Calculated properties

- PuS2I2 (C2/m): DFT-HSE06 computed least direct gap 1.36 eV
- Ba₂Ca₂Sb₂F (I4/mmm, #139): r2SCAN+rVV10 field gradient Vzz (Ba) 7.35 ×10²¹ V/m², field gradient's asymmetry (Ba) 0.00, quadrupole coupling size (Ba) 42.0 MHz, highest NQR line (Ba) 21.0 MHz, field gradient Vzz (Ca) 2.36 ×10²¹ V/m², field gradient's asymmetry (Ca) 0.07
- Ag₃Sc₂GeSe₆ (C2/m, #12): DFT-r2SCAN nearest neighbours (Ge–Se) 2.70 Å, nearest neighbours (Sc–Se) 2.72 Å, nearest neighbours (Ag–Se) 2.80 Å
- MgNiRhSn (F-43m): DFT-r2SCAN mean Bader charge (Mg) 1.61 e, mean Bader charge (Ni) -0.53 e, mean Bader charge (Rh) -1.31 e, mean Bader charge (Sn) 0.23 e
- Cu₂SbSe₄ (P4̄2m, #111): DFT-r2SCAN computed band gap with spin-orbit coupling 0.00 eV
- Dy₃Tl₅ (Cmcm, #63): DFT-r2SCAN interband ε2 (3 eV) 14, interband ε2 (5 eV) 7.2
- TaNb₆Ga (Pm3̄, #200): DFT-r2SCAN interband ε2 (3 eV) 16, interband ε2 (5 eV) 11
- TiRh3Zn2 (Cmmm): DFT-r2SCAN mean Bader basin volume (Ti) 8.8 Å³, mean Bader basin volume (Rh) 17.1 Å³, mean Bader basin volume (Zn) 10.9 Å³
- LiCaI3 (P21/m): r2SCAN+rVV10 elastic constant (C44) 9.6 GPa, elastic constant (C55) 3.5 GPa, elastic constant (C66) 6.2 GPa, elastic constant (C15) -4.7 GPa, elastic constant (C25) -1.0 GPa, elastic constant (C35) 0.7 GPa
- Ac₃TaO₇ (Cmcm, #63): DFT-r2SCAN mean Bader charge (Ac) 2.27 e, mean Bader charge (Ta) 3.00 e, mean Bader charge (O) -1.40 e
- Rb₃Ca₂Br₆F (I4/mmm, #139): r2SCAN+rVV10 energy above hull 54 meV/atom, cohesive energy 3.76 eV/atom, density 3.35 g/cm³
- Li₂MgMnBr₆ (R3, #146): DFT-HSE06 sizes of the largest moments within atomic spheres (Mn) 4.57 μB